First-principles data

According to scalar-relativistic LDA, an isolated pair of neutral Cu and Cs atoms (lowest electronic state found, relative to the separate atoms) (remark: not checked against measurements) has an interaction energy (2.4 Å apart) of -1.829 eV.
At the HSE06 on r2SCAN+rVV10 geometries level, wz-AlN:Mg,Sn with 4.17% Mg and 4.17% Sn as percentages of all cation sites (no applied stress, one quasirandom Al44Mg2Sn2N48 supercell, single-domain homogeneous reversal by way of the h-BN-type structure) shows a calculated band gap (at the transition state) of 4.0 eV.
According to PBE0-D3(BJ)//ωB97X-D3(BJ), the gas-phase reaction e + ScF3 → ScF2 + F⁺ + 2e (remark: not checked against measurements) has a thermochemical threshold energy at 0 K of 24.07 eV.
At the r2SCAN level, arsenic replacing silicon complexed with fluorine replacing oxygen in quartz (silica) (space group P3_221, No. 154) (charge 0, C1 symmetry, local vibrational mode: the only one, mainly a stretch of Si-F, in a phonon gap) shows a share of the mode's kinetic energy (on the defect's F) of 0.43, a share of the mode's kinetic energy (on a Si 1.57 Å from the defect's F) of 0.39 and an angle of the motion from the c axis (for the defect's F) of 46 degrees.
At the r2SCAN+rVV10 level, a 6-atom Cu cluster on Si(111), with one CH3 on each top Si atom (lowest heaped or upright form) shows a shortest Cu-Cu distance within the cluster of 2.28 Å, a shortest distance to a surface H atom of 1.84 Å, a net Bader charge on the cluster of 0.01 e, a net Hirshfeld spin moment on the cluster of 0.0 μB and an adhesion energy against the free cluster frozen in this shape (positive if bound) of 1.22 eV.
At the DD-r2SCAN level, arsenic replacing silicon in β-silicon nitride (net magnetization 0 μB (q = -1), 1 μB (q = -2)) (remark: it has rearranged away from the named sites; one charge is never the lowest (negative U)) shows a transition level above valence band (-1/-2) of 5.54 eV and a transition level below conduction band (-1/-2) of 1.42 eV.
According to HSE06 on r2SCAN geometries, InGaZnO4:Ti (R3m, 25% substitution on the In site, [Ti] = 3.1×10²¹ cm⁻³) (layered Ga/Zn ordering, periodically repeated neutral impurities, r2SCAN lattice of the pure host crystal, spin-orbit coupling not included) (remark: not checked against measurements) has a calculated mean energy of the majority-spin impurity band in the gap (above the valence band edge) of 2.68 eV, a calculated bottom of the majority-spin impurity band in the gap (above the valence band edge) of 2.54 eV, a calculated top of the majority-spin impurity band in the gap (above the valence band edge) of 2.74 eV, a filling of the majority-spin impurity band in the gap of 100 %, a share on Ti of the majority-spin impurity band in the gap of 87 % and a share on Ti's neighbors of the majority-spin impurity band in the gap of 6 %.
At the rev-vdW-DF2//r2SCAN+rVV10 level, the reaction MoCp2H2 → MoH(C5H5)2* + H* (MoCp2H2 = bis(cyclopentadienyl)dihydridomolybdenum) at a full inhibitor layer of acetic acid (bound by AcOH → C2H3O* + O* + ½ H2; 3.9 per nm²), less one molecule per cell, on bare molybdenum(110) (1.54 nm² supercell) (remark: not checked against measurements; a higher saddle may lie on the way; an unconfirmed saddle; the inhibitors move aside, over an unknown barrier) shows a transition-state energy (relative to the separated reactants) of -0.38 eV, an activation barrier (from the adsorbed state) of 0.61 eV and a shift of the transition-state energy by the inhibitor (inhibited less uninhibited surface, each at its best site) of 2.54 eV.